First-principles data

Q: What does rev-vdW-DF2 give for monoclinic WGeSiO₆ [P2, monoclinic] (at p = 9 GPa)?
A: The a is 5.224 Å, the lattice parameter b is 4.151 Å, the c is 5.794 Å, the crystal density is 5.202 g/cm³, the mean nearest-neighbour distance is 1.677 Å and the shortest W–neighbor distance in the first coordination shell is 1.746 Å.

Task: estimate the DFT (PBEsol) result for In2Ga4P5As [Cm] (-1.2% uniaxial strain along [100]).
Answer: V/N 22.0 Å³ per atom